formula & space group & theory & remark & result \\
\hline
cubic AlMo₃ & Pm3̄n, no. 223 & PBEsol on rescaled r²SCAN geometries & not checked against measurements & bulk ballistic conductance per unit area along [100] at 300 K 0.556 ×10¹⁵ S/m² \\
Pd2Si & P-62m & RPBE on rescaled r²SCAN geometries & not checked against measurements & bulk ballistic conductance per unit area along [12̄10] at 300 K 0.359 ×10¹⁵ S/m² \\